DFT results

Calculations on Fd-3m YIr2(110) on F-43m AlSb(110) with r2SCAN+rVV10 (remark: this method failed a lab check: work of separation) yield an interface separation energy of 2.70 J/m².
With r2SCAN+rVV10, we obtain for PtCoO$_{2}$(0001) on top of CuBSe$_{2}$(110) (remark: this method failed a lab check: work of separation) an interface separation energy of 3.21 J/m².
With r2SCAN+rVV10, we obtain for Mo(111) on top of PrB$_{6}$(111) an interface separation energy of 2.92 J/m², a minimum distance across the interface d$_{min}$ of 2.04 Å and a contact potential difference (CPD) of -0.05 eV.
With r2SCAN+rVV10, we obtain for TmAu(110) on top of cubic CdS(110) (remark: this method failed a lab check: work of separation) an interface separation energy of 1.62 J/m².
Calculations on GaF$_{3}$(10$\bar{1}$4) on top of YN(100) with r2SCAN+rVV10 yield an interface separation energy of 1.01 J/m², a minimum distance across the interface d$_{min}$ of 1.85 Å and a dipole potential step across the interface of 3.10 eV.
Calculations on TaN(11$\bar{2}$0) (P$\bar{6}$m2) on top of ZrS$_{2}$(0001) with r2SCAN+rVV10 (remark: this method failed a lab check: work of separation) yield an interface separation energy of 1.56 J/m².
With r2SCAN+rVV10, we obtain for CuTe(001) on top of GaGeTe(0001) (remark: this method failed a lab check: work of separation) an interface separation energy of 0.24 J/m².
Calculations on Ti$_{3}$Al(10$\bar{1}$0) on top of Bi$_{2}$Se$_{3}$(0001) with r2SCAN+rVV10 (remark: this method failed a lab check: work of separation) yield an interface separation energy of 2.50 J/m².
Calculations on Fd-3m LiGa(111) on Cm AlGa3N4(010) [wurtzite (11-20)] with r2SCAN+rVV10 (remark: this method failed a lab check: work of separation) yield an interface separation energy of 1.51 J/m².
Calculations on Ti$_{2}$AlN(0001) on top of rhombohedral BaTiO$_{3}$(11$\bar{2}$0) with r2SCAN+rVV10 (remark: this method failed a lab check: work of separation) yield an interface separation energy of 2.61 J/m².
With r2SCAN+rVV10, we obtain for the Au(001)/CoSi(001) interface a work of interfacial separation per unit area of 2.59 J/m², a W$_{ad}$ (capped at 2γ_metal) of 2.59 J/m², a Young contact angle θ$_{Y}$ of 30 ° and an interface spacing of 1.95 Å.
With r2SCAN+rVV10, we obtain for LaPd$_{3}$(110) on top of Bi$_{2}$O$_{2}$Se(103) (remark: this method failed a lab check: work of separation) an interface separation energy of 1.67 J/m².
With r2SCAN+rVV10, we obtain for Fddd Sc2Te3(001) on Fm-3m K2S(110) an interface separation energy of 0.76 J/m², a minimum distance across the interface d$_{min}$ of 2.35 Å and a dipole potential step across the interface of 1.70 eV.
With r2SCAN+rVV10, we obtain for TiSi$_{2}$(111) (Fddd) on top of monoclinic Al$_{2}$O$_{3}$(100) (remark: this method failed a lab check: work of separation) an interface separation energy of 0.36 J/m².
With r2SCAN+rVV10, we obtain for ErSb(100) on top of HfC(100) an interface separation energy of 1.10 J/m², a minimum distance across the interface d$_{min}$ of 2.26 Å and a contact potential difference (CPD) of -0.04 eV.
Calculations on P63/mmc Ti3AlC2(0001) on Pnma GdAlO3(110) with r2SCAN+rVV10 (remark: this method failed a lab check: work of separation) yield an interface separation energy of 2.43 J/m².
With r2SCAN+rVV10, we obtain for ferroelectric orthorhombic ZrO$_{2}$(100) on top of BaGeF$_{6}$(10$\bar{1}$0) an interface separation energy of 0.50 J/m², a minimum distance across the interface d$_{min}$ of 2.39 Å and a dipole potential step across the interface of 1.04 eV.
Calculations on PbTe(100) on top of Li$_{2}$CN$_{2}$(101) with r2SCAN+rVV10 yield an interface separation energy of 0.43 J/m², a minimum distance across the interface d$_{min}$ of 2.74 Å and a dipole potential step across the interface of 0.75 eV.
Calculations on AlGaN$_{2}$(110) [wurtzite (10-10)] on top of Ca$_{4}$P$_{2}$O(110) with r2SCAN+rVV10 yield an interface separation energy of 1.13 J/m², a minimum distance across the interface d$_{min}$ of 2.38 Å and a dipole potential step across the interface of 1.58 eV.
With r2SCAN+rVV10, we obtain for LaBi(100) on top of Co$_{2}$MnSi(111) an interface separation energy of 2.19 J/m², a minimum distance across the interface d$_{min}$ of 2.48 Å and a contact potential difference (CPD) of -0.10 eV.
With r2SCAN+rVV10, we obtain for Sr$_{3}$V$_{2}$O$_{8}$(0001) on top of rhombohedral Ga$_{2}$O$_{3}$(01$\bar{1}$2) an interface separation energy of 1.21 J/m², a minimum distance across the interface d$_{min}$ of 1.95 Å and a dipole potential step across the interface of -3.11 eV.
Calculations on FeNi$_{3}$(110) on top of Ag$_{2}$O(110) with r2SCAN+rVV10 (remark: this method failed a lab check: work of separation) yield an interface separation energy of 3.34 J/m².
Calculations on Pm-3m RuAl(110) on P-62m SrP(10-10) with r2SCAN+rVV10 (remark: this method failed a lab check: work of separation) yield an interface separation energy of 2.42 J/m².
With r2SCAN+rVV10, we obtain for Ti$_{6}$O(0001) on top of Ti$_{2}$O(0001) an interface separation energy of 4.90 J/m², a minimum distance across the interface d$_{min}$ of 2.14 Å and a contact potential difference (CPD) of -0.67 eV.
With r2SCAN+rVV10, we obtain for GaPO$_{4}$(10$\bar{1}$2) on top of NdPdBi(110) an interface separation energy of 1.88 J/m², a minimum distance across the interface d$_{min}$ of 2.32 Å and a dipole potential step across the interface of 3.16 eV.
Calculations on Zn$_{3}$Mo$_{2}$O$_{9}$(001) on top of ZnSe(111)A with r2SCAN+rVV10 yield an interface separation energy of 0.59 J/m², a minimum distance across the interface d$_{min}$ of 2.06 Å and a dipole potential step across the interface of -0.33 eV.
With r2SCAN+rVV10, we obtain for P-3m1 Pr2O2S(0001) on P63/mmc WS2(0001) an interface separation energy of 0.41 J/m², a minimum distance across the interface d$_{min}$ of 2.95 Å and a dipole potential step across the interface of -0.07 eV.
With r2SCAN+rVV10, we obtain for P212121 As2O5(100) on Cmm2 V2MoO8(010) an interface separation energy of 0.80 J/m², a minimum distance across the interface d$_{min}$ of 1.65 Å and a dipole potential step across the interface of -0.58 eV.
With r2SCAN+rVV10, we obtain for MgAl$_{2}$O$_{4}$(110) on top of InP(110) an interface separation energy of 1.11 J/m², a minimum distance across the interface d$_{min}$ of 2.16 Å and a dipole potential step across the interface of -0.39 eV.
Calculations on SnO(001) on top of CaAl$_{4}$O$_{7}$(110) with r2SCAN+rVV10 yield an interface separation energy of 0.63 J/m², a minimum distance across the interface d$_{min}$ of 2.69 Å and a dipole potential step across the interface of -0.33 eV.
Calculations on fcc Co(100) on top of AlF$_{3}$(01$\bar{1}$2) with r2SCAN+rVV10 (remark: this method failed a lab check: work of separation) yield an interface separation energy of 0.47 J/m².
With r2SCAN+rVV10, we obtain for PdCoO$_{2}$(01$\bar{1}$2) on top of Y$_{2}$GeO$_{5}$(10$\bar{1}$) (remark: this method failed a lab check: work of separation) an interface separation energy of 1.29 J/m².